Simulation summary

Hf2TiNi2Pd2As4 (Pm)
functional: r²SCAN
elastic stiffness C46: 4.4 GPa

MnTa2Se6 (C2/m, #12)
functional: r²SCAN+rVV10
net spin moment: 0.4 μ_B/atom

Ca2NiPtZn (Imm2, #44)
functional: r²SCAN
bare conduction-electron plasma energy Ep: 4.83 eV
minimum unscreened plasma energy over polarizations: 4.06 eV
position of the lowest plasmon resonance: 7.55 eV
LSPR quality factor −ε′/ε″ (λ = 633 nm): 0.40
solar absorptivity of the opaque material: 42 %
T_vis of a 10 nm film: 37 %

SrAuGe (P-6m2, #187)
functional: r²SCAN
main component Vzz of the EFG tensor at Sr: -2.25 ×10²¹ V/m²
EFG asymmetry (Sr): 0.00
magnitude of the Sr quadrupole coupling constant: 16.6 MHz
highest ν_NQR(Sr): 2.76 MHz

L12 trinickel silicide
functional: r²SCAN
average Ni Bader charge: -0.15 e
average Si Bader charge: 0.46 e

tin ditelluride (P21/m, #11)
functional: r²SCAN+rVV10
elastic stiffness C46: 10.7 GPa

LaCuO3 (P4/mbm, #127)
functional: r²SCAN shifted to the HSE06 gap
long-wavelength limit of the optical refractive index n∞: 3.35
clamped-ion dielectric permittivity ε(∞): 11.2
real part of the complex refractive index at 589 nm: 5.22
long-wavelength birefringence: 0.162
double refraction for 589 nm light: 0.542
direct absorption onset at α = 1 μm⁻¹: 2.27 eV

Th5Bi3 (P63/mcm)
functional: r²SCAN+rVV10
smallest thorium–thorium separation d_min: 3.23 Å
shortest Th–Bi bond length: 3.24 Å

PaTl2Po3 (C2/m, #12)
functional: r²SCAN+rVV10
modulus of the Pa atomic spin moment with SO coupling: 0.92 Bohr magnetons
net spin magnetisation including spin-orbit coupling: 0.94 μB per formula unit

NbPdB (Cmcm, #63)
functional: r²SCAN
B0: 241 GPa

Ta3V3Sn2 (R32, #155)
functional: r²SCAN
mean atomic volume: 17 A^3/atom

CrSi4P4 (P1)
functional: r²SCAN
unscreened plasma frequency: 2.56 eV
Fermi-surface rms average of vF: 4.48 ×10⁵ m/s
ρ0λ product: 36.4 ×10⁻¹⁶ Ω m²
ħω_p,min: 1.77 eV
largest principal value of ωp: 3.20 eV
ρ × λ (best axis): 24.8 ×10⁻¹⁶ Ω m²

C17H13CuN3O6 (C2)
functional: r²SCAN+rVV10
energy offset ΔE to the next same-spin valence band: 0.09 eV
ΔE to VB top of opposite spin: 0.08 eV

EuNiAl9 (P63/mmc, #194)
functional: r²SCAN
DOS(EF): 0.33 per eV per atom

Sr2CuAu3As4 (P-4m2, #115)
functional: r²SCAN
formation enthalpy: -0.6 eV atom⁻¹

Tl3BS3 (P21/m, #11)
functional: r²SCAN shifted to the HSE06 gap
long-wavelength limit of the optical refractive index n∞: 2.71
clamped-ion dielectric permittivity ε(∞): 7.33
real part of the complex refractive index at 589 nm: 3.10
long-wavelength birefringence: 0.292
double refraction for 589 nm light: 0.557
direct absorption onset at α = 1 μm⁻¹: 2.15 eV

umangite (Cu3Se2)
functional: r²SCAN
DOS(EF): 0.77 per eV per atom

KAsS3 (P21, #4)
functional: r²SCAN+rVV10
main component Vzz of the EFG tensor at K: 0.52 ×10²¹ V/m²
EFG asymmetry (K): 0.80
magnitude of the K quadrupole coupling constant: 0.758 MHz
highest ν_NQR(K): 0.417 MHz
main component Vzz of the EFG tensor at As: -22.7 ×10²¹ V/m²
EFG asymmetry (As): 0.33

LiAgPb2F6 (R-3, #148)
functional: r²SCAN
main component Vzz of the EFG tensor at Li: 0.066 ×10²¹ V/m²
EFG asymmetry (Li): 0.00
magnitude of the Li quadrupole coupling constant: 0.064 MHz
highest ν_NQR(Li): 0.032 MHz
main component Vzz of the EFG tensor at Ag: 11.3 ×10²¹ V/m²
EFG asymmetry (Ag): 0.00

Ni3Pt4B2 (C2/m, #12)
functional: r²SCAN
ρλ along the worst axis: 13.6 ×10⁻¹⁶ Ω m²

U2Pt2In (P4/mbm, #127)
functional: r²SCAN
N_6d(EF) of U in states/(eV·U atom): 0.59
N_5f(EF) of U in states/(eV·U atom): 1.44
N_5d(EF) of Pt in states/(eV·Pt atom): 0.16
N_5s(EF) of In in states/(eV·In atom): 0.021
N_5p(EF) of In in states/(eV·In atom): 0.37

Ba6Zn2P (P21/c, #14)
functional: r²SCAN
formation enthalpy: -0.4 eV atom⁻¹

Sc6RhZn3 (P21/m)
functional: r²SCAN
Sc 3d orbital occupancy per atom: 2.0
occupied Sc 3d band centre relative to EF: -1.55 eV
Rh 4d orbital occupancy per atom: 8.4
occupied Rh 4d band centre relative to EF: -3.01 eV
Zn 3d orbital occupancy per atom: 9.9
occupied Zn 3d band centre relative to EF: -7.20 eV

SrP5 (P21, #4)
functional: r²SCAN
average Sr Bader charge: 1.49 e
average P Bader charge: -0.30 e